Zn3PbSn2P6 (No. 115) by PET-MAD-S 1.6 (machine-learned potential) -> cell volume per atom 23.1 A^3/atom
Y2ScInN4 (Cm) by GGA-PBE -> formation energy -1.23 eV atom⁻¹
K2NaCl3 (No. 164), Cs substituting for K, 1/8 substitution by GGA-PBEsol -> substitutional energy 0.23 eV
In6Sn (C2/m), (110) surface, 9.7 Å film by r²SCAN -> DOS near E_F (about ±0.2 eV) 0.389 states/eV per atom
PdNb2S6 (No. 12) by rev-vdW-DF2 -> formation energy -0.98 eV atom⁻¹
TiNbN2 (No. 187) by GGA-PBEsol -> C13 116.8 GPa, C33 791.8 GPa, C44 147.9 GPa, Poisson's ratio (Hill) 0.243, longitudinal wave velocity of the polycrystalline aggregate 8.939 km s⁻¹, polycrystalline transverse sound velocity 5.207 km s⁻¹
W3GeSi5 (Fmm2), neutral W vacancy (next to 1 Ge and 9 Si), 27-atom cell, from the pure elements by LDA (remark: doubtful: it includes the strain energy of another functional's geometry) -> formation enthalpy 3.32 eV
WSSe (No. 164), As substituting for Se, 1/8 substitution by PBE+D3(BJ) -> unit-cell parameter a 3.226 Å, lattice constant c 12.30 Å, avg. dopant–NN distance (3 neighbors) 2.552 Å, atomic volume change ΔΩ/Ω_0 -0.718 %
PtCoO2 (R-3m), neutral Pt-on-Co antisite, 28-atom cell by GGA-PBE (remark: doubtful: the average over energy may be far from the value at the Fermi level itself, and can even change the other way) -> DOS near E_F (about ±0.4 eV) 0.333 states/eV per atom
zinc-blende AlP, (110) surface, d_slab = 9.7 Å by HSE -> computed E_g^dir 1.990 eV; vs expt.: bulk AlP (F-43m): smallest direct gap 3.55 eV (300 K)
Sc3InAlN5 (I4mm), C substituting for N (next to 4 In and 2 Sc), 10% C by GGA-PBEsol -> unit-cell parameter a 3.137 Å, lattice constant c 22.59 Å, avg. dopant–NN distance (6 neighbors) 2.281 Å, atomic volume change ΔΩ/Ω_0 1.183 %
TaW2 (Fmmm), (001) surface, 6.8 Å film by GGA-PBE -> nearest-neighbor distance averaged over all atoms 2.766 Å, vertical distance between the film's topmost and bottommost nuclei 4.501 Å, minimum nearest-neighbour distance 2.766 Å